Crystal; Space group; Method; Enthalpy of formation [eV atom⁻¹]
TaCo4Ga3; I4/mmm, No. 139; DFT-r2SCAN; -0.27
Li2BiSbSe4; C2, No. 5; r2SCAN+rVV10; -0.76
CuMnTe2; I-42d, No. 122; DFT-r2SCAN; -0.30
delafossite CuAlO2; R-3m; DFT-r2SCAN; -2.29
FeRh3Ga4; Im-3m; DFT-PBEsol; -0.56
Ag3Ru4Te8SBr; Pmn2_1, No. 31; r2SCAN+rVV10; -0.31
Sc2HfB6; P6/mmm; DFT-r2SCAN; -0.98
BaNiO2; P4/nmm; r2SCAN+U; -2.02
Ti9Ge7; P312, No. 149; DFT-PBEsol; -0.63
TlBaGaTe5; I4/mcm, No. 140; r2SCAN+rVV10; -0.74
monoclinic AlNbO4; C2/m; DFT-r2SCAN; -3.09
TaW2Si6; I4/mmm, No. 139; DFT-r2SCAN; -0.34